Compound  Space group  Case  Method  Remark  E(q = +2, R_eq of q = +1) − E(q = +2, R_eq of q = +2) [eV]  Huang–Rhys factor S for relaxation in charge state +2 from the geometry of charge state +1  Effective phonon energy ħΩ in charge state +2, along the +2/+1 configuration coordinate [meV]  Effective phonon energy ħΩ in charge state +1, along the +2/+1 configuration coordinate [meV]  PL FWHM (0 K, hole capture, initial charge +1) [eV]
InGaZnO4  P2/m  Si on Ga's site next to a vacancy of O, with its cations ordered, on the O site with 1 Ga + 3 In neighbours at a mean 2.15 Å, net spin 1 μB at charge +2 and 0 μB at charge +1, in a metastable form at charge +1  DFT-HSE06  one charge is never the lowest (negative U); the pair isn't bound at some charges; such values missed their lab check  0.95  44  17  19  0.44